compound	functional	distance to the nearest Pt atom (at the easiest hop's saddle) [Å]	height above the clean surface's outermost atom (at the easiest hop's saddle) [Å]	Bader charge (at the easiest hop's saddle) [e]	magnitude of its Hirshfeld spin moment (at the easiest hop's saddle) [μB]
a single Mn adatom on Pt(111)	r2SCAN+rVV10	2.44	1.91	0.94	4.61